{"compound": "HgZnSi2As4", "space_group": "I-42m", "method": "r2SCAN meta-GGA", "formation enthalpy [eV per atom]": -0.09}
{"compound": "La3Th4N7", "space_group": "R3", "method": "r2SCAN meta-GGA", "formation enthalpy [eV per atom]": -1.69}